Simulation summary

formula  symmetry  system  method  remark  result
4H-SiC  -  Ge on the Si site, 2b site, CN = 4 (C), d_avg = 1.89 Å  r2SCAN with HSE06 band edges  -  single stable charge state of the dopant 0.00 e
C at the Σ5 (210)[001] symmetric tilt grain boundary in fcc Cu  -  interstitial segregant, 1.17 atoms/nm² of boundary  r2SCAN + Landauer transport  this method missed its lab check on pure metals' clean boundaries  segregation-induced change in GB specific resistance 0.081 fΩ m²; area-normalized resistance 0.223 fΩ m²; mean electron reflectivity 20.6 %; Landauer–Büttiker conductance per unit area 0.9198 ×10¹⁵ S/m²
C₃≡Si• defect near the nitrided SiO2/4H-SiC interface on the (0001) and (000-1) faces  -  0.7 Å into the 4H-SiC from interface 1, the Si face, (0001), of 4H-SiC against nitrided SiO2, total charge 0, reaction: Si-H + H′2 → Si-H′ + HH′  r2SCAN+rVV10  one path at one site in one model; the same calculation in HSE06 missed its lab check  Ea (forward) 2.43 eV; reverse reaction barrier 2.43 eV; energy of the final state relative to the initial state 0.00 eV
amorphous SiO2 with 4.1 OH per nm²  -  MoCl5 adsorbed on a full inhibitor layer of benzotriazole (bound by benzotriazole + OH* → C6H4N3* + H2O; 2.1 per nm²), less one molecule per cell,, 1.45 nm² cell  transition-state theory on rev-vdW-DF2//r2SCAN+rVV10  not checked against measurements; one patch of a glass that a learned potential made; the reference layer relaxed to a lower form; the slab has a lower form; with estimated vibrations  kB T² d ln k_des/dT for molecular desorption at 400 °C 0.84 eV; log10 of the rate constant for non-dissociative desorption in s⁻¹ at 250 °C 9.8; log10 of the rate constant for non-dissociative desorption in s⁻¹ at 400 °C 11.7; log10 of the rate constant for non-dissociative desorption in s⁻¹ at 550 °C 12.8
the gas-phase reaction Ir(CH2CHCH2)(CO)3 → Ir(CO)3 + CH2CHCH2  -  -  ωB97M-V//PBE0-D3(BJ)  not checked against measurements  ΔH_298K of reaction 273.9 kJ/mol
gas-phase dissociation allyl → CH2CHCH + H  -  parent molecule: allyl radical  PBE0-D3(BJ)//ωB97X-D3(BJ)  not checked against measurements  BDE at 0 K 4.53 eV
ZrHfO4  Pc  complex formed by C on the O site and interstitial H, polar orthorhombic phase, Hf and Zr in alternate (001) planes, charge 0, spin 1/2, on the O site with 2 Hf and 1 Zr at a mean 2.11 Å, about C1 symmetry, nucleus: C with 1 H at 1.10 Å, 2 Hf at 2.15 to 2.29 Å and 1 Zr at 2.30 Å, part of the defect and with the most spin  PBEsol on HSE06 geometries  this charge is never the stable one  ¹³C Fermi contact term a 38.9 MHz; dipolar ¹³C hyperfine coupling constant T (A∥ = a_iso + 2T) 56.3 MHz; site spin magnetisation (Voronoi-cell integration) 0.597 electrons
diamond-cubic Ge  Fd-3m  substitutional Cr  r2SCAN  -  number of unpaired electrons in the 0 charge state 2; number of unpaired electrons in the -1 charge state 3; Cr site-projected magnetic moment inside the PAW augmentation sphere, defect charge 0 2.76 μB; Cr site-projected magnetic moment inside the PAW augmentation sphere, defect charge -1 2.96 μB